reaction MoP* → Mo* + P* on Mo/N-terminated β-Mo2N(001) / r²SCAN+rVV10//rev-vdW-DF2 (remark: this method puts whole depositions too far uphill) / ΔE<sub>rxn</sub> (species adsorbed separately): 0.22 eV
the reaction Ir(acac)2* + H* → Ir(acac)* + Hacac* on Ir(100), Hacac: acetylacetone (enol), acac: acetylacetonate / optB88-vdW//rev-vdW-DF2 (remark: this method puts whole depositions too far uphill) / ΔE<sub>rxn</sub> (species adsorbed separately): -0.17 eV
the reaction Rh(C2H4)2(Cp)* → Rh(C2H4)2* + (Cp)* on Rh(100) / optB88-vdW//rev-vdW-DF2 (remark: this method puts whole depositions too far uphill; an adsorbate's ring lies on the surface, and has nearly left its metal) / ΔE<sub>rxn</sub> (species adsorbed separately): -1.31 eV
the reaction PF* → F* + P* on Pt(111) / optB88-vdW//rev-vdW-DF2 (remark: not checked against measurements) / ΔE<sub>rxn</sub> (species adsorbed separately): 1.11 eV
the reaction cyclo[CH(SiI)CHCHCHCH]* → cyclo[CH(Si)CHCHCHCH]* + I* on Ni/Si-terminated NiSi(010) (axes b < a < c) / r²SCAN+rVV10//rev-vdW-DF2 (remark: not checked against measurements) / ΔE<sub>rxn</sub> (species adsorbed separately): -0.14 eV
the reaction H2* → 2 H* on Al/Ni-terminated NiAl(110) precovered with 14.9 H per nm², 0.94 nm² cell / r²SCAN+rVV10//rev-vdW-DF2 (remark: not checked against measurements; the layer rearranges into a higher form than its reference, and a lower one may exist) / ΔE<sub>rxn</sub> (species adsorbed separately): -0.34 eV
SiO<sub>2</sub> (amorphous, OH coverage 4.1 nm⁻²), reaction O-H* + O-Al(OMe)2* → (O)2Al(OMe)* + MeOH (later ligand exchange; following O-H* + Al(OMe)3 → O-Al(OMe)2* + MeOH; the grafted Al is bonded to one O and one OH of the surface), 1.45 nm² surface cell / r²SCAN+rVV10 (remark: not checked against measurements; one patch of a glass that a learned potential made) / ΔE<sub>rxn</sub> (to separated products): 1.65 eV / ΔE<sub>rxn</sub>,sep at the best site found: 1.34 eV / energy of reaction to the adsorbed products, without desorption: -0.12 eV / energy of desorption of the volatile reaction product: 1.78 eV
AlH(CH<sub>3</sub>)<sub>2</sub>* dissociation to Al(CH<sub>3</sub>)<sub>2</sub>* + H* on the (100) face of Al-terminated RuAl carrying 11.2 CO per nm², 1.07 nm² surface supercell / optB88-vdW//rev-vdW-DF2 (remark: this method puts whole depositions too far uphill; an adsorbed state may be short-lived; the layer rearranges into a higher form than its reference, and a lower one may exist) / ΔE<sub>rxn</sub> (species adsorbed separately): 0.88 eV
reaction Ti(N(CH3)2)4* + H* → Ti(N(CH3)2)3* + HN(CH3)2* on Si/Ti-terminated Ti5Si3(0001) / rev-vdW-DF2 (remark: this method puts whole depositions too far uphill; the program warned about an electronic state) / ΔE<sub>rxn</sub> (species adsorbed separately): 0.36 eV
β-Si<sub>3</sub>N<sub>4</sub>(0001) with surface densities of 6.0 NH<sub>2</sub>/nm² and 6.0 NH/nm², etch step (*N)2SiF2 + HF(g) → (*N)SiF3 + *NH (HF breaking the Si-N back bond; once the site has reacted with 1 HF; the site also has a dative bond to *NH2), surface unit cell of 1.50 nm² / RPBE//r²SCAN+rVV10 (remark: not checked against measurements; other bonds change too) / energy change of reaction from isolated reactants to product, best site found: -1.49 eV
the reaction CH2CH2N(CH2)CH2* → CH2CH2NCH2* + CH2* on Al-terminated Ni2Al3(10-11) / optB88-vdW//rev-vdW-DF2 (remark: not checked against measurements) / ΔE<sub>rxn</sub> (species adsorbed separately): -0.57 eV
W(110) surface, no adsorbates or surface termination groups, reaction OH* → O* + H* (ligand's decomposition on a metal; following H2O → OH* + H), surface cell area 1.13 nm² / rev-vdW-DF2//r²SCAN+rVV10 (remark: not checked against measurements) / energy of the products relative to the reactants: -1.22 eV
vitreous GeSe, reaction Ge-Ge + NH3 → Ge-NH2 + H-Ge of one molecule with one Ge-Ge bond, at one typical 2.6 Å bond, attacked Ge bonded to 3 Se and 1 Ge, leaving Ge bonded to 2 Se and 1 Ge at 94° and 103° to the bond / rev-vdW-DF2 on r²SCAN+rVV10 geometries (remark: the same calculation in r2SCAN+rVV10 missed its lab check on reaction energies; a learned potential made the glass; the attacked bond doesn't fully break) / reaction energy ΔE referenced to the isolated molecule and the bare glass, negative if favorable: 1.70 eV
Si<sub>0.5</sub>Ge<sub>0.5</sub>(100)-(2×1) with its dimer atoms each bearing one Cl, etch step Cl(g) → Cl (on its neighbour Si), with the surface's Ge-Si parted (the first reaction of Cl• near the Ge-Si dimer bond of (*Si)2(*SiCl)GeCl), near the site: one Si atom starts bonded to Cl at 2.04, Ge at 2.38, Ge at 2.39, Ge at 2.46 Å, 1.22 nm² cell / RPBE//r²SCAN+rVV10 (remark: not checked against measurements; a structure isn't fully relaxed; its electronic state is in doubt; one random arrangement of the alloy; without the halogen atom's spin-orbit coupling) / ΔE from the separated reactants to the product: -1.13 eV
the reaction CH2CHCHC* → CHCHCHC* + H* on Si/Ti-terminated C54-TiSi2(131) (axes a < b < c) / r²SCAN+rVV10//rev-vdW-DF2 (remark: not checked against measurements) / ΔE<sub>rxn</sub> (species adsorbed separately): -0.06 eV
AlN(10-10) surface with one OH on every surface Al atom and one H on every surface N atom, etch step *Al + *NH + HF(g) + H2O(g) → *Al-F + *NH-H + H2O(g) (HF splitting its H-F bond over Al and NH, with H2O as the proton's relay), 0.93 nm² supercell / rev-vdW-DF2//r²SCAN+rVV10 (remark: not checked against measurements; other bonds change too; the surface is metastable, as it has a lower form) / reaction energy from separated reactants to separated products: -0.79 eV
(110)-oriented GaP surface, otherwise free of adsorbates, reaction H2(g) + Cl* → H* + HCl(g) (exchange with a surface group; the molecule's H atom bonds to the surface group's Cl atom, and the rest of the molecule stays on the surface) at a surface Ga atom, H adsorbed on a neighboring P atom, simulation cell of 1.25 nm² / r²SCAN+rVV10 (remark: not checked against measurements) / reaction energy from separated reactants to separated products: 1.10 eV / reaction energy ΔE<sub>r</sub> before product desorption, referenced to the separated reactants: 0.57 eV / energy of desorption of the volatile reaction product: 0.53 eV
Mo(PF<sub>3</sub>)<sub>3</sub>* → Mo(PF<sub>3</sub>)<sub>2</sub>* + PF<sub>3</sub>* on the Si-terminated (10-11) surface of hexagonal MoSi<sub>2</sub> / rev-vdW-DF2 (remark: this method puts whole depositions too far uphill) / ΔE<sub>rxn</sub> (species adsorbed separately): 0.36 eV
vitreous Al<sub>3</sub>O<sub>3</sub>N, reaction Al-N + HCl → Al-Cl + H-N of one molecule with one Al-N bond, minimum from a search over such bonds / r²SCAN on r²SCAN+rVV10 geometries (remark: the same calculation in r2SCAN+rVV10 missed its lab check on reaction energies; a learned potential made the glass; the search is unsure in glasses with a metal; includes a lasting rearrangement of the glass) / reaction energy ΔE referenced to the isolated molecule and the bare glass, negative if favorable: 0.23 eV
vitreous Na<sub>2</sub>Si<sub>2</sub>O<sub>5</sub>, reaction Na-O + NH3 → Na-NH2 + H-O of one molecule with one Na-O bond, at one typical 2.28 Å bond of the attacked NaO5 unit, leaving-group O attached to 1 Si and 3 Na, its other bonds at 86°, 99° and 134° to this one / r²SCAN on r²SCAN+rVV10 geometries (remark: the same calculation in r2SCAN+rVV10 missed its lab check on reaction energies; a learned potential made the glass; other bonds change too; the search is unsure in glasses with a metal; includes a lasting rearrangement of the glass) / reaction energy ΔE referenced to the isolated molecule and the bare glass, negative if favorable: 1.75 eV
AlCl3I* → AlCl3* + I* on θ-CuAl2(101) (Al/Cu-terminated) / optB88-vdW//rev-vdW-DF2 (remark: this method puts whole depositions too far uphill) / ΔE<sub>rxn</sub> (species adsorbed separately): -0.66 eV
reaction SiI<sub>2</sub>OCH<sub>3</sub>* → SiIOCH<sub>3</sub>* + I* on Si-terminated ZrSi<sub>2</sub>(021) (axes c < a < b) / r²SCAN+rVV10//rev-vdW-DF2 (remark: not checked against measurements) / ΔE<sub>rxn</sub> (species adsorbed separately): -0.73 eV
the reaction Hf(NH2)(Cp)* → Hf(NH2)* + (Cp)* on Hf/N-terminated HfN(100) / RPBE//rev-vdW-DF2 (remark: this method puts whole depositions too far uphill) / ΔE<sub>rxn</sub> (species adsorbed separately): 1.51 eV
fluorosilicate glass (SiOF) with 7% F (modelled as Si36F8O68), reaction Si-O + H2S → Si-SH + H-O of one molecule with one Si-O bond, mean over 3 typical bonds / PBE0-D3(BJ) on r²SCAN+rVV10 geometries (remark: the same calculation in r2SCAN+rVV10 missed its lab check on reaction energies; the glass is a bond-switching model; at some sites the attacked bond doesn't fully break) / reaction energy ΔE referenced to the isolated molecule and the bare glass, negative if favorable: 1.21 eV